crystal, space group, case, theory, remark, computed band gap [eV], measured
GaInSeTe, "Pm, No. 6", -, DFT (LDA), doubtful: the gap is so narrow that the bands may be crossed or inverted, 0.04, -
(11-20) ordered Mg0.5Hg0.5Te surface, "R3m, No. 160", 9.2 Å thick film, rVV10, -, 1.20, -
(11-20) AgCl2Cu surface, "P3m1, No. 156", 5.9 Å thick film, DFT (PBE), -, 1.55, -
ordered Mg0.75Zn0.25O, "Pm-3m, No. 221", -, RPBE, -, 2.20, -
O3TiZn, "C2/m, No. 12", -, PBE0+D3(BJ)-ATM, -, 4.27, O3TiZn (R-3): band gap = 3.06 eV
(11-20) Al2NP surface, "P3m1, No. 156", 7.0 Å thick film, hybrid DFT (HSE06), -, 2.40, -
rutile VO2, P42/mnm, "(100) surface, 4.5 Å film", DFT (LDA), -, 0.00, "bulk VO2 (monoclinic M): band gap = 0.7 eV (approximate, insulating low-temperature phase)"
PbCO3, -, "(010) film, about 8 Å thick", HSE06@PBE, -, 5.12, -
ClINiO8, "R3, No. 146", "free-standing 2D crystal, 2-layer stack", DFT (LDA), -, 0.81, -
Bi4S6Sb4SeTe5, "Pm, No. 6", -, HSE03, -, 0.78, -
Zn2SnSiO6, Cm, -, DFT (r2SCAN), -, 2.42, -
HfSSe, "P3m1, No. 156", "free-standing 2D crystal, 4-layer stack", HSE06@PBE, -, 1.37, -
(100) orthorhombic N2SiZn surface, -, 7.9 Å thick film, PBE+D3(BJ), -, 2.10, -
FeH4MnO4, "P2/m, No. 10", "free-standing 2D crystal, 2-layer stack", rVV10, not the ground state; doubtful: the gap is so narrow that the bands may be crossed or inverted, 0.03, -
(110) B1 MgO surface, -, 10.5 Å thick film, hybrid DFT (HSE06), -, 3.43, bulk MgO (Fm-3m): band gap = 7.8 eV (direct)
C3Ta2V, "Immm, No. 71", -, DFT (LDA), -, 0.00, -
(001) PtSSn surface, "P2_13, No. 198", 12.2 Å thick film, DFT (PBEsol), -, 0.00, -
weberite-type La3O7Ta, -, -, HSE06@PBE, -, 5.37, band gap = 4.6 eV (orthorhombic weberite)
CdHgMg6O12Zn4, "P1, No. 1", -, HSE06@PBE, -, 2.63, -
HfNTi, "Cmmm, No. 65", -, RPBE, -, 0.00, -
Hf3TiCN3, P4mm, "(110) surface, 4.5 Å film", r2SCAN+rVV10, -, 0.00, -
SnSi2, I-4m2, "(100) surface, 4.1 Å film, hydrogen-capped", DFT (PBE), -, 1.33, -
ordered Ge0.5Si0.5O2, "Cmmm, No. 65", -, PBE0@PBE, -, 5.80, -
InPb, R-3m, "(11-20) surface, 3.5 Å film", DFT (PBE), -, 0.00, "bulk InPb (phase not stated): band gap = 0 eV (a metal, no gap)"